First-principles data

## amorphous GeSe2 network, one Kr atom, closest guest–host pair Kr···Se at 3.14 Å, in one cell's bottleneck centred 2.23 Å from the nearest atom of the glass without the guest
r2SCAN on r2SCAN+rVV10 geometries results
remark: not checked against measurements; a learned potential made the glass
energy barrier for permeation from the gas phase to the highest saddle point on the most favourable path through the glass: 1.42 eV

## gas-phase dissociative electron attachment e⁻ + SeMe(NiPr2) → Se(NiPr2)⁻ + CH3
CCSD(T)//ωB97X-D3(BJ) results
remark: not checked against measurements
reaction threshold energy from thermochemistry at 0 K: 0.76 eV

## amorphous In-Ga-Zn oxide (In:Ga:Zn = 5:1:6), O atom (bonded to 2 In and 2 Zn; 3.01 Å from the defect) at an O vacancy (charge 0; the missing O was bonded to 4 Zn; nearest metals Zn at 1.6 Å, Zn at 1.6 Å, Zn at 1.7 Å, Zn at 2.1 Å and Ga at 3.5 Å)
DFT (r2SCAN) results
remark: such values missed their lab check; a learned potential made the glass
C_Q (e²qQ/h) of ¹⁷O: 3.93 MHz
quadrupole asymmetry parameter η: 0.87

## α-Al2O3, Co(Al), total spin moment of 1 μB in the +1 charge state and 0 μB in the 0 charge state
DD-r2SCAN results
remark: a lower electronic state was found
(+/0) donor level above the valence band: 1.77 eV
(+/0) donor level below the conduction band: 8.38 eV

## A-type La2O3, Sr(La)–H(i) pair, charge -1, spin 1/2, about Cs symmetry, nucleus: La with 7 O at 2.32 to 2.77 Å, 4.78 Å from the atom with the most spin, mean of 2 alike
DD-PBE0 on HSE06 geometries results
remark: this charge is never the stable one
net unpaired spin inside the atomic Voronoi polyhedron: 0.004 electrons

## Ru(cod)(CO)3 adsorbed on Ru(0001) precovered with 10.1 H per nm², 1.59 nm² cell, cod: 1,5-cyclooctadiene
RPBE//rev-vdW-DF2 results
remark: the same calculation in rev-vdW-DF2 missed its lab check on clean surfaces; a bond is so stretched that an adsorbate may be little more than its pieces; a ligand is bound by another atom than usual; the search may have missed a lower arrangement of the layer
surface binding energy of the adsorbate, Eb (negative if bound): -0.63 eV
weakening of adsorption relative to the clean surface (positive if weaker): 0.70 eV

## amorphous InGaZnO4, In atom (with a share of the trapped electrons; neighbours O at 2.12, 2.13, 2.21 and 2.27 Å; nearest metal In at 2.83 Å; 1.78 Å from the defect) at an O vacancy with one H 3.5 Å away (charge -1; as H on metal; the missing O was bonded to 3 In and 1 Ga; the metals nearest to the vacant site are In at 1.6 Å, In at 1.8 Å, In at 2.2 Å, Zn at 3.5 Å and Ga at 3.6 Å)
LAK on r2SCAN geometries results
remark: such values missed their lab check, which had only other elements; a learned potential made the glass; metals trap two of the electrons, and in HSE06 such forms are almost never as stable as charge +1
C_Q(¹¹⁵In): -123 MHz
quadrupole asymmetry parameter η: 0.64

## α-cristobalite SiO2(101) with 4.9 single Si-OH groups per nm², reaction O-SiHMe2* + O3 → O-SiMe2(OOOH)* (oxidant's insertion; following O-H* + SiH2Me2 → O-SiHMe2* + H2; the grafted Si is bonded to one O of the surface), surface supercell of 1.63 nm²
transition-state theory on rev-vdW-DF2//r2SCAN+rVV10 results
remark: not checked against measurements; one determinant describes ozone poorly
log10 of the reaction rate per free site in s⁻¹ from the gas at 1 Torr and 300 °C: 4.7
log10 of the reaction rate per free site in s⁻¹ from the gas at 1 Torr and 400 °C: 4.4

## amorphous In-Zn oxide (In:Zn = 1:5), In atom (with a share of the trapped electrons; neighbours O at 2.11, 2.15 and 2.17 Å; nearest metal Zn at 2.52 Å; 1.65 Å from the defect) at an O vacancy with one H 3.5 Å away (charge -1; as H on metal; the missing O was bonded to 1 In and 3 Zn; the metals nearest to the vacant site are In at 1.6 Å, Zn at 1.9 Å, Zn at 2.6 Å, Zn at 2.6 Å and Zn at 3.0 Å)
r2SCAN ΔSCF results
remark: not checked against measurements; a learned potential made the glass; metals trap two of the electrons, and in HSE06 such forms are almost never as stable as charge +1; includes a lasting rearrangement of the glass; without the cell's charged background, about 0.2 eV higher per unit of positive charge
ΔEB(In 3d) with respect to the pristine-film In average: -0.29 eV

## 4H-SiC, V(C)–H(i) pair, at a cubic (k) C lattice site, total spin moment 1 μB in the 0 charge state and 0 μB in the -1 charge state
r2SCAN + one-dimensional multiphonon theory with HSE06 coupling results
remark: from an extrapolated curve; other routes probably dominate; such values missed their lab check badly, and real capture can be far faster
direct NMP hole capture cross section, 300 K, charge state -1: 2.9e-23 cm²

## transition state of boron in-diffusion at the (100) surface of molybdenum, B coverage 1.3 atoms/nm², between the most stable surface site and the most stable subsurface site up to 2.15 Å deep
rev-vdW-DF2 results
remark: the saddle leads to a state with a displaced host atom
height of the boron atom over the uppermost atoms of the pristine surface: 0.31 Å
shortest B–Mo distance: 2.16 Å
net Bader charge of B: -0.69 e

## distorted cubic TaN(100) without adsorbates, O atom (bonded to O, and to Ta of the surface; one of 2 alike) of intact adsorbed O3, surface concentration Γ = 0.65 nm⁻²
RPBE ΔSCF on r2SCAN+rVV10 geometries results
remark: not checked against measurements; the thin slab distorts; the surface is metastable, as it has a lower form; the slab is probably too thin, so it may be 0.4 eV off; at best metastable, as a reacted form is lower
O 1s XPS BE shift (ref. O bonded to O in O3 gas, adsorbate-free surface WF added): -7.18 eV

## otherwise unpassivated GaSb(110) surface, reaction PHC(CH3)3* → PH* + H* + CH2C(CH3)2(g) (β-hydride elimination; the group's β H atom goes to a surface Sb atom that is three or more bonds from its site) at two bonded surface atoms (Ga-PHC(CH3)3 and Sb-H), surface supercell of 1.58 nm²
rev-vdW-DF2//r2SCAN+rVV10 results
remark: not checked against measurements
reaction energy with products at infinite separation: 2.72 eV
ΔE_rxn (adsorbed products, before desorption): 2.45 eV
desorption energy of the gas-phase product: 0.28 eV

## trigonal Te (P3121), Au(i)
r2SCAN+rVV10 results
gold Bader net charge at a total defect charge of +1: -0.23 e

## atomic aluminum adsorbed as a layer on Rh(100), A = 1.16 nm²
RPBE//rev-vdW-DF2 results
remark: not checked against measurements
integral formation energy per adsorbate at 0.9 nm⁻², Al(s) reference: -1.43 eV
integral formation energy per adsorbate at 3.4 nm⁻², Al(s) reference: -1.43 eV
integral formation energy per adsorbate at 5.2 nm⁻², Al(s) reference: -1.41 eV
integral formation energy per adsorbate at 6.9 nm⁻², Al(s) reference: -1.41 eV
integral formation energy per adsorbate at 8.6 nm⁻², Al(s) reference: -1.39 eV
integral formation energy per adsorbate at 10.3 nm⁻², Al(s) reference: -1.35 eV

## bare Ge(100), with buckled dimers (p(2×2)), C atom (in C4H10Ga; bonded to 3 H and C; one of 2 alike) of reacted GaEt3 (split into C4H10Ga (on Ge) and C2H5 (on Ge)), coverage 0.78 per nm²
r2SCAN ΔSCF on r2SCAN+rVV10 geometries results
remark: not checked against measurements; other products may be lower
ΔEB(C 1s) relative to C bound to 3 H and C in the free Ga(C2H5)3 molecule: -1.01 eV
initial-state part of the C 1s shift (relative to C bonded to 3 H and C in gaseous GaEt3): 0.64 eV
ΔBE_fs of C 1s referenced to C bonded to 3 H and C in gaseous GaEt3: -1.65 eV

## reaction Al(CH3CH(CH2)CH3)2(dmap)* → Al(CH3CH(CH2)CH3)(dmap)* + CH3CH(CH2)CH3* on Al/Cu-terminated η2-CuAl(001) (axes b < c < a), dmap: 1-dimethylamino-2-propoxide
optB88-vdW//rev-vdW-DF2 results
remark: this method puts whole depositions too far uphill
surface reaction energy ΔE, each adsorbate in its own cell: -0.33 eV

## amorphous In-Zn-O with In:Zn = 1:1, O atom (neighbours Zn at 1.94 Å (which has 4 O), Zn at 2.02 Å (4 O), In at 2.17 Å (6 O), In at 2.47 Å (4 O); 3.9 Å from the defect) at an O vacancy holding one H (charge -1; as H on metal; the missing O was bonded to 1 In and 2 Zn; nearest metals Zn at 1.7 Å, In at 1.9 Å, Zn at 2.0 Å, Zn at 3.1 Å and Zn at 3.4 Å)
LAK on r2SCAN geometries results
remark: such values missed their lab check; a learned potential made the glass; it may ionize in a larger cell; metals trap two of the electrons, and in HSE06 such forms are almost never as stable as charge +1
C_Q (e²qQ/h) of ¹⁷O: -2.39 MHz
quadrupole asymmetry parameter η: 0.65

## clean AlN(000-1)-2×2 with Al adatoms, neutral B atom on Al's site, 1.00 nm² cell
ωB97M-V//r2SCAN+rVV10 results
remark: r2SCAN+rVV10 missed its lab check
energy of segregation from the sixth atomic layer into an adatom's place, negative when favourable: -1.65 eV
subsurface segregation energy from layer 6 to layer 2, negative if favored: -0.91 eV
ΔE(6→4), negative when favorable: -0.13 eV

## amorphous form of Ga2O3, Ga atom (bonded to 5 O at 1.86 to 2.04 Å), undefected host, quenched structure no. 8
DFT (r2SCAN) results
remark: such values missed their lab check; a learned potential made the glass; the sign means little, as η is near 1
⁷¹Ga NMR quadrupolar coupling parameter C_Q: -8.3 MHz
quadrupole asymmetry parameter η: 0.99

## H-transfer step from adsorbed CH3CH2C to the Ir(100) surface, CH3CH2C* → CH3CHC* + H*
rev-vdW-DF2 results
remark: not checked against measurements
surface reaction energy ΔE, each adsorbate in its own cell: -0.03 eV

## gaseous TiPh(OMe)3⁻, doublet, anion of: trimethoxo(phenyl)titanium
ωB97X-D3(BJ) results
charge on the Ti atom from Hirshfeld population analysis (HPA): 0.48 e
Hirshfeld charge on the phenyl ligand: -0.46 e
algebraically smallest sum of Hirshfeld atomic charges over one CH₃O ligand: -0.37 e
maximum methoxo ligand charge (Hirshfeld): -0.33 e
Hirshfeld Nα − Nβ for the Ti atom: 0.86
Hirshfeld-partitioned spin population on the C6H5 group: 0.07

## amorphous In-Ga-O with In:Ga = 1:1, O atom (bonded to 2 In and 1 Ga; 2.89 Å from the defect) at an O vacancy (charge +2; the missing O was bonded to 1 In and 2 Ga; nearest metals Ga at 1.8 Å, In at 1.9 Å, Ga at 2.9 Å, Ga at 3.2 Å and In at 3.7 Å)
HSE06 on r2SCAN geometries results
remark: such values missed their lab check; a learned potential made the glass
C_Q (e²qQ/h) of ¹⁷O: 5.68 MHz

## the reaction Si3H8* → SiH3SiH2* + SiH3* on Si-terminated CoSi2(111) precovered with 9.0 Cl per nm², 1.12 nm² cell
optB88-vdW//rev-vdW-DF2 results
remark: the same calculation in rev-vdW-DF2 missed its lab check on clean surfaces' barriers; the layer rearranges into a higher form than its reference, and a lower one may exist; an adsorbed state may be short-lived; the surface itself rearranges; may include a further rebuilding of the surface; only an estimate, as no saddle converged
reverse activation energy relative to the separately adsorbed products: 0.87 eV

## Sn-substituted ZnO in the rocksalt structure (cation-site occupancy: 2.08% Sn, 2.08% compensating vacancies), stress-free, Zn46SnO48 SQS supercell, one configuration
DFT (r2SCAN) results
remark: not checked against measurements
a-axis lattice constant: 4.274 Å

## amorphous In-Ga-O with In:Ga = 1:5, O atom (bonded to 3 Ga at 1.85 to 2.02 Å), undefected host, quenched structure no. 7
DFT (r2SCAN) results
remark: such values missed their lab check; a learned potential made the glass
C_Q (e²qQ/h) of ¹⁷O: 5.35 MHz
quadrupole asymmetry parameter η: 0.68

## the reaction Ni(CH2CHCH2)(Cp)* → Ni(CH2CHCH2)* + (Cp)* on Si-terminated NiSi2(111) precovered with 5.2 CH3 per nm², 1.15 nm² cell
RPBE//rev-vdW-DF2 results
remark: DFT didn't follow the whole path; the reactant is unbound in this method, so this means little
barrier height from the adsorbed reactant to the transition state: 0.50 eV

## additional H adatom on Al/Ir-terminated IrAl(110) already covered with 11.7 H per nm², A = 1.02 nm²
rev-vdW-DF2 results
minimum adsorbate–surface H–Ir distance: 1.63 Å

## ordered Ga0.5Al0.5Sb (P-4m2), N(i), alloy with an ordered atomic arrangement
r2SCAN+rVV10 with HSE06 band edges results
remark: a lower state may be missing; such peaks were too low in GaN
luminescence band maximum for radiative capture of a hole by the defect with charge -1: 0.41 eV

## polar orthorhombic (Pca21) ZrO2, (101)-oriented layer strained biaxially by -1%, whole-crystal polarization flip in which oxygen goes through the planes of metal atoms, by way of Pbcm
DFT (r2SCAN) results
remark: the same calculation in r2SCAN+rVV10 missed its lab check; real films switch at far lower fields
Ec (intrinsic, max. path slope, forward): 14.1 MV/cm
intrinsic coercive field from the maximum slope of the switching path, backward: 14.1 MV/cm

## amorphous multicomponent oxide with In, Ga and Zn cations in a mole ratio of 3:2:1, O atom (bonded to 3 In and 1 Ga at 1.83 to 2.57 Å), undefected host, quenched structure no. 8
DFT (r2SCAN) results
remark: such values missed their lab check; a learned potential made the glass; the sign means little, as η is near 1
C_Q (e²qQ/h) of ¹⁷O: -1.97 MHz
quadrupole asymmetry parameter η: 0.96

## amorphous Ga-Zn-O with Ga:Zn = 1:1, O atom (bonded to 2 Ga and 1 Zn; 3.13 Å from the defect) at interstitial H (charge -1; as a hydroxyl; nearest metals Ga at 2.5 Å, Zn at 2.6 Å, Zn at 2.8 Å, Zn at 2.8 Å and Ga at 3.1 Å)
LAK on r2SCAN geometries results
remark: such values missed their lab check; a learned potential made the glass; metals trap two of the electrons; includes a lasting rearrangement of the glass
C_Q (e²qQ/h) of ¹⁷O: 4.89 MHz